Computed values

According to r2SCAN with HSE06's shift, amorphous 29In2O3·32.3SnO2·24.5ZrO2·14.2MgO (remark: a learned potential made the glass) has a refractive index at 633 nm of 2.064. At the r2SCAN with HSE06's shift level, amorphous 61.6SiO2·12.2P2O5·22.1ZnO·4.1La2O3 (remark: a learned potential made the glass) shows a refractive index at 633 nm of 1.570.